Calculated properties

We ran r2SCAN+D4 on triclinic (C₂N₂SCl₂)₂(Cl₂) (P-1) and found that its calculated direct gap E_g^dir is 3.58 eV. When Mg3Si2S7 (P1) is calculated with HSEsol, the calculated direct gap E_g^dir is 4.29 eV, the density is 2.20 g/cm^3 and the energy above the convex hull of competing phases is 97 meV/atom. We ran r2SCAN+U on orthorhombic Sr₂La₄Ni₃O₁₁ (strontium lanthanum nickel oxide) (Immm) and found that its calculated direct gap E_g^dir is 1.76 eV. When tetragonal K₂Mg₂BiSb (potassium magnesium bismuth antimonide) (P4mm) is calculated with HSE06, the calculated direct gap E_g^dir is 1.48 eV.